platinum (space group No. 225), Pt-site Y impurity at the 60° dislocation (b = 1/2⟨110⟩), Burgers vector 1/2⟨110⟩, line along ⟨110⟩, glide plane (111), one defect per 8.3 Å of line by RPBE on PBEsol geometries (remark: the same calculation in r2SCAN missed its lab check in other metals) -> defect–dislocation binding energy, positive for attraction 0.74 eV
2H-MoSe2 (P63/mmc) with a substitutional Sn_Mo density of 6.7×10²⁰ cm⁻³ (4.17% of the Mo sublattice), bulk layered crystal, periodic array of neutral dopants, at the undoped r2SCAN+rVV10 lattice, no spin-orbit coupling by LAK on r²SCAN+rVV10 geometries (remark: not checked against measurements) -> ΔEC on doping (host-core aligned) -0.002 eV, remaining spectral weight at the bottom of the conduction band 80 %, CBM weight on Sn 1.7 %, minority-spin CBM minus majority-spin CBM 0.126 eV
reaction Ir(C2H4)2(Cp)* → Ir(cyclo[CCHCHCHCH])(C2H4)2* + H* on Ir(211) precovered with 7.7 O per nm², 1.82 nm² cell by harmonic transition-state theory on rev-vdW-DF2 (remark: this method missed its lab check on clean surfaces' barriers; may be too fast, as any rise to the separated fragments isn't counted) -> log10(k1/s⁻¹), forward step, T = 200 °C 4.7, log10(k1/s⁻¹), forward step, T = 300 °C 6.0, log10(k1/s⁻¹), forward step, T = 400 °C 7.0
the reaction Ni(CH2CHCH2)2* → Ni(CH2CHCH2)(CH2CCH2)* + H* on Ni-terminated δ-Ni2Si(100) (axes b < a < c) precovered with 22.9 Ni per nm², 1.05 nm² cell by harmonic transition-state theory on r²SCAN+rVV10//rev-vdW-DF2 (remark: the same calculation in rev-vdW-DF2 missed its lab check on clean surfaces' barriers; may include the slab's own magnetism; close to its periodic image, so may depend on the cell's size; an adsorbed state may be short-lived; the program warned about an electronic state; only an estimate, as no saddle converged; may be too fast, as any rise to the separated fragments isn't counted) -> log10(k1/s⁻¹), forward step, T = 200 °C 5.1, log10(k1/s⁻¹), forward step, T = 300 °C 6.4, log10(k1/s⁻¹), forward step, T = 400 °C 7.4
3C-SiC (space group F-43m), Al on Si's site next to C on Si's site, 3C polytype, charge -1, Cs symmetry, atom: the defect's C, with 4 C as neighbours by r2SCAN meta-GGA -> largest wavenumber from the one-atom partial Hessian (rest of the lattice frozen) 716 1/cm, Einstein-oscillator wavenumber ν̃_E for one atom vibrating along its second-stiffest axis in an otherwise rigid lattice 674 1/cm, Einstein wavenumber along the softest principal axis (all other atoms fixed) 670 1/cm
reaction Cu(P(CH3)3)(acac)* + O* → Cu(P(CH3)3)* + CH3C(O)2CHC(CH3)O* on Cu(111), acac: acetylacetonate by harmonic transition-state theory on RPBE//rev-vdW-DF2 (remark: the saddle is only one stage's, and another may be higher; DFT didn't follow the whole path) -> log10 k_fwd (s⁻¹ per site, unit coverages) at 200 °C -0.7, log10 k_fwd (s⁻¹ per site, unit coverages) at 300 °C 1.4, log10 k_fwd (s⁻¹ per site, unit coverages) at 400 °C 2.8, log10(k_rev/s⁻¹) at 300 °C, per site at unit coverages 8.8
short-circuited Ir(111)/Hf0.5Zr0.5O2(111)/Ir(111) capacitor with the film in the ferroelectric Pca2_1 phase, 10 cation planes thick, ordered alloy, fcc Ir strained to fit the film, abrupt single-domain model, polarization counted from cubic fluorite by LDA on r²SCAN+rVV10 geometries (remark: the same calculation in HSE06 missed its lab check) -> electron barrier height for polarization directed away from the interface 1.80 eV, φBn at the interface where P points from the film into the electrode 1.92 eV, EF − EV at the interface that the polarisation points away from 2.17 eV, depth of the valence-band maximum below the electrode Fermi level (P toward the interface) 2.04 eV
amorphous Hf2Si2O5N2 with one added Al atom, mean over cells' lowest sites by r²SCAN+rVV10 on r²SCAN geometries (remark: not checked against measurements; a learned potential made the glass; charge or spin leaves the guest in some cells; a charge between them is left out, as it didn't stay on the guest) -> transition level (3+/+) above Ev 2.11 eV
C2/m β-Ga2O3 with 2.5% Ta substitution on the Ga sublattice (9.5×10²⁰ dopants/cm³), periodic array of neutral dopants, site beside 6 O, at the undoped r2SCAN lattice, site symmetry m, no spin-orbit coupling by r2SCAN meta-GGA (remark: not checked against measurements) -> mean position of the second-lowest majority-spin-channel Ta-d state in the conduction band with respect to the valence-band top 4.68 eV, second-lowest majority-spin Ta d conduction-band level bottom above the VBM 4.56 eV, E_top(second-lowest Ta d level, majority spin, in CB) − E_VBM 4.93 eV, occupation of the second-lowest resonant Ta d level in the conduction band, spin-majority channel 0.0 %, fraction of the second-lowest majority-spin Ta d conduction-band state localized on Ta 69 %
free-OH-terminated a-SiO2 with 5.5 HCl/nm² adsorbed (rearranged structure), 1.45 nm² cell by r²SCAN+rVV10 (remark: a rebuilt layer, which a real surface needn't reach; one patch of a glass that a learned potential made) -> Q_Bader (mean) of added H bound to 1 O 0.66 e, mean H-O bond length for added hydrogen bonded to 1 O 0.993 Å
clean InAs(110), reaction H2 → H* + H* (dissociative adsorption), 1.57 nm² cell by r²SCAN+rVV10 (remark: this method missed its lab check on barriers) -> activation barrier relative to the adsorbed state 1.49 eV, transition-state energy relative to the separated reactants 1.41 eV, Ea,rev 0.98 eV, Ea,overall (largest energy increase from any state to a later one) 1.49 eV
W (space group Pm-3n), A15 structure, in tension along [100], other stresses relaxed by r2SCAN meta-GGA -> Young's modulus E in the linear elastic regime 575 GPa
monoclinic hafnia, Nb-F pair (Nb_Hf–F_i), charge -2, spin 1, about C1 symmetry, nucleus: Nb with 7 O at 2.07 to 2.33 Å, part of the defect and with the most spin by DD-PBE0 on HSE06 geometries -> spin density integrated over the atom's Voronoi cell 1.470 electrons
W substituting for Al at the metastable form of the coincidence interface of RuAl(110) with O-terminated α-quartz SiO2(0001), one solute atom per 1.26 nm², matched at 10:6 surface cells, rotated by 0°, SiO2 strained by 1.1% and -1% by r2SCAN meta-GGA (remark: not checked against measurements; an idealized interface, with no sites tried inside the SiO2; the partner has distorted; the clean interface may be only metastable; may not be fully relaxed; the host has moments that may be an artifact; the interface was relaxed in a higher electronic state; the conductor would break within itself first; the fracture surfaces are metastable; the bare oxygen-rich face may have a lower form) -> E_seg,FS (substitutional site in bulk RuAl, solute on the RuAl fracture surface, negative if favourable) 0.49 eV
2H-MoS2 (P63/mmc) with a substitutional I_S density of 7.7×10²⁰ cm⁻³ (2.08% of the S sublattice), bulk layered crystal, periodic array of neutral dopants, at the undoped r2SCAN+rVV10 lattice, no spin-orbit coupling by TASK on r²SCAN+rVV10 geometries (remark: not checked against measurements; its carriers are neither clearly free nor bound) -> theoretical majority-spin in-gap impurity band centroid above the valence band edge 1.10 eV, theoretical E_min − E_VBM for the majority-spin impurity band in the gap 0.88 eV, theoretical in-gap IB maximum, E_max − Ev (majority spin) 1.21 eV, fractional occupancy f of the majority-spin impurity band within the gap 46 %, I-projected weight of the in-gap impurity band (majority spin) 10 %, fraction of the majority-spin in-gap impurity band localized on the nearest neighbors of I 54 %
ZnInGaO4 (space group R3m), interstitial Fe, ordered model, charge +3, 5 unpaired electrons, no free-carrier scattering, 1e20 defects/cm³ by HSE06 (partly with r²SCAN force constants) + T-matrix and Boltzmann transport (remark: the same calculation in r2SCAN missed its lab check on dopants that give free carriers; the defect's scattering is probably a little low; leaves out scattering by the defect's spin or reorientation; the real, disordered material conducts heat much less well) -> average phonon-defect scattering rate at 1.5 THz due to force-constant changes only 10 ns⁻¹
h-boron nitride (space group No. 194), C on the B site, net spin 0 μB at charge +1 and 1 μB at charge 0 by r2SCAN meta-GGA (remark: such values missed their lab check) -> lattice relaxation energy in charge state +1, starting from the relaxed structure of charge state 0 0.57 eV, Huang–Rhys factor for lattice relaxation after the charge-state change 0 → +1, evaluated in charge state +1 5.2, effective harmonic phonon energy of the q = +1 potential energy curve in the +1/0 configuration coordinate diagram 97 meV, lattice relaxation energy in charge state 0, starting from the relaxed structure of charge state +1 0.41 eV, Huang–Rhys factor for lattice relaxation after the charge-state change +1 → 0, evaluated in charge state 0 4.2, effective harmonic phonon energy of the q = 0 potential energy curve in the +1/0 configuration coordinate diagram 80 meV
diamond cubic silicon (space group No. 227), Bi-Zn pair (Bi_Si–Zn_Si), charge 0, spin 1/2, about Cs symmetry, nucleus: Si with 4 Si at 2.35 to 2.36 Å, 3.76 Å from the atom with the most spin by HSE06 hybrid DFT (remark: probably depends on the cell's size; the isotropic part lacks core polarization) -> ²⁹Si A-tensor principal component of least magnitude -6.52 MHz, ²⁹Si principal hyperfine coupling constant (intermediate in magnitude) -6.94 MHz, largest-magnitude principal value of the ²⁹Si hyperfine tensor -21.6 MHz
AlSc (space group No. 221), freestanding 2.39 nm thick membrane with (110) surface orientation, made, 10 atomic layers, 300 K, current along [001] by PBEsol on rescaled r²SCAN geometries (remark: not checked against measurements) -> width-normalized ballistic conductance 11.6 G₀/nm, ballistic conductance normalised to cross-sectional area 0.380 ×10¹⁵ S/m², ballistic conductance per area normalized to the bulk value 1.02, σ/σ_bulk (same constant τ) 0.911
polar Pca2₁ phase of HfO2 with 6.25 cat.% Y and compensating vacancies on 1.56% of O sites, (111) film at 0% biaxial strain, one quasi-random Hf30Y2O63 cell, uniform polarization reversal with oxygen crossing the cation planes, through Pbcm by GGA-PBEsol (remark: not checked against measurements) -> polarization switching barrier 165.1 meV per formula unit, energy difference between the reversed and initial states at fixed dopant positions 2.9 meV per formula unit, switched charge density along c divided by two (Ps) 67.1 μC/cm2
amorphous In-Ga-Zn oxide (In:Ga:Zn = 1:1:4), Zn atom (neighbours O at 1.90, 1.95, 2.02 and 2.41 Å; nearest metal Zn at 2.74 Å; 3.15 Å from the defect) at an O vacancy with one H 2.2 Å away (charge 0; as H on metal; the missing O was bonded to 4 Zn; the metals nearest to the vacant site are Zn at 1.5 Å, Zn at 2.3 Å, Zn at 2.9 Å, Zn at 3.1 Å and Zn at 3.2 Å) by HSE06 on r²SCAN geometries (remark: a learned potential made the glass; it may ionize in a larger cell; this form is never the stable one in HSE06) -> s-projected atomic spin population (PAW sphere) 0.009 electrons, p-orbital spin population in the atom's PAW sphere 0.007 electrons, nd↑ − nd↓ in the atom's PAW sphere 0.012 electrons
near-interface V_O–F defect in the o-Hf0.5Zr0.5O2(100)/a-Al2O3 stack, 0.0 Å into the amorphous Al2O3 from interface 1 by r2SCAN meta-GGA (remark: one site in one model; a lower structure may be missing; not checked against measurements) -> binding energy (positive if bound) relative to interstitial F 6.0 Å into the orthorhombic Hf0.5Zr0.5O2 (Fermi level at the VBM of orthorhombic Hf0.5Zr0.5O2) 3.06 eV, binding energy (positive if bound) relative to interstitial F 6.0 Å into the orthorhombic Hf0.5Zr0.5O2 (Fermi level at mid-gap of orthorhombic Hf0.5Zr0.5O2) 3.06 eV
a-InGaZnO (In:Ga:Zn = 2:1:2), Zn atom (with a share of the trapped electrons; neighbours O at 1.89, 1.89 and 1.93 Å; nearest metal Zn at 2.85 Å; 2.54 Å from the defect) at an O vacancy (charge 0; the missing O was bonded to 1 In and 3 Zn; nearest metals Zn at 1.5 Å, In at 1.9 Å, Zn at 2.3 Å, Zn at 2.5 Å and Zn at 3.7 Å) by HSE06 ΔSCF on r²SCAN geometries (remark: not checked against measurements; a learned potential made the glass) -> Zn 2p core-level shift (CLS) from the mean Zn binding energy in the pristine film 0.52 eV
non-crystalline Ga-Zn oxide of metal composition Ga:Zn = 2:1, O atom (bonded to 2 Ga and 1 Zn; to 2 Ga and 2 Zn without the defect; 3.05 Å from the defect) at an O vacancy (charge 0; the missing O was bonded to 2 Ga and 2 Zn; nearest metals Ga at 1.6 Å, Ga at 1.8 Å, Zn at 2.5 Å, Zn at 2.6 Å and Zn at 2.8 Å) by LAK on r²SCAN geometries (remark: such values missed their lab check; a learned potential made the glass) -> C_Q(¹⁷O) 2.40 MHz
tetragonal ZrO2 (P42/nmc) whose O sites are 1.56% vacant, uncompensated, clamped to the polar phase's (111) plane at -2% biaxial strain, in its own lowest orientation, Zr32O63 cell by r2SCAN meta-GGA (remark: not checked against measurements) -> theoretical energy gap (counting any defect levels) 1.56 eV
a-InGaZnO (In:Ga:Zn = 4:1:1), In atom (bonded to 5 O; 2.98 Å from the defect) at interstitial H (charge -1; as a hydroxyl; nearest metals In at 2.6 Å, In at 2.7 Å, In at 2.7 Å, In at 3.0 Å and In at 3.1 Å) by r2SCAN meta-GGA (remark: not checked against measurements; a learned potential made the glass; it may ionize in a larger cell; metals trap two of the electrons, and in HSE06 such forms are almost never as stable as charge +1; without the cell's charged background, about 0.2 eV higher per unit of positive charge; with the core hole its sign may differ) -> initial-state indium 1s core-electron binding energy minus its mean value in the film without defects -0.22 eV, initial-state In 1s core-level binding energy shift relative to the same atom in the defect-free structure 0.08 eV
freestanding (110)-oriented rutile TiO2 (P42/mnm) film 6 cation layers thick, 2×1 cell, bare, doped with 1 Mg for Ti and 1 O vacancy per 38 Å² cell, dopants in the second cation layer by LDA on r²SCAN+rVV10 geometries (remark: not checked against measurements) -> solution energy (taking up rock-salt MgO and giving off rutile TiO2) 1.654 eV per Mg, dopant-induced shift in the vacuum-level step ΔE_vac (dopant side minus far side) -0.64 eV
V_O near the interface of SiO2 on Si0.5Ge0.5(001), Si0.5Ge0.5 lattice-matched in plane to Si, 0.9 Å into the Si0.5Ge0.5 from interface 1, total charge 0, reaction: Si-Si + HF → Si-F + H-Si by HISS (remark: one path at one site in one model; not checked against measurements) -> Ea,rev 2.69 eV
the aqueous cleavage of the In-As bond of In(OH)2(H2O)-AsH2 (a cluster model of InAs) by HF, 6 further explicit waters, etchant at 1 mol/L, a path on which the metal first binds the new group by r²SCAN-D4/SMD//B3LYP-D4 (remark: this method missed its lab check; the metal has fewer neighbors than in many solids, so may react far more easily than its film; the metal may hold too few waters; ωB97M-V's barriers on metals are below measured ones) -> activation free energy at 25 °C (largest rise from the reactants or any earlier minimum, on or off the pathway) 84.9 kJ/mol, log10(k_Eyring/s⁻¹) per bond at 25 °C with 1 mol/L etchant -2.1
t-phase ZrO2 (space group P42/nmc) with 6.25 cation% Mg and 6.25 cation% W, stress-free, one quasi-random Zr28Mg2W2O64 cell by HSE06 on r²SCAN+rVV10 geometries (remark: not checked against measurements; the tetragonal cell is distorted, and is tetragonal only on average) -> theoretical energy gap (counting any defect levels) 4.38 eV
surface step NH3* + I* → NH2* + HI* on the (111) face of molybdenum by optB88-vdW//rev-vdW-DF2 (remark: the same calculation in rev-vdW-DF2 missed its lab check; the barrier may be too low, as DFT didn't follow the whole path; the saddle is mainly another motion than the bond's breaking) -> Ea relative to separately adsorbed reactants 2.35 eV
bilayer of WSiGeN4 (N-Si-N-W-N-Ge-N from the bottom) sliding from AbBcBbA BcCaCcB to AbBcBbA CaAbAaC stacking, sites lettered from the bottom, anions in capitals by rev-vdW-DF2 (remark: not checked against measurements) -> lattice const. (fixed to the 1L value) 2.959 Å, change in the vacuum-to-vacuum electric potential difference, top minus bottom -248.1 mV, magnitude of ΔP_2D/2 on switching (out-of-plane dipole per unit area) 1.098 pC/m, peak interlayer shear stress (out of AbBcBbA CaAbAaC stacking) 582 MPa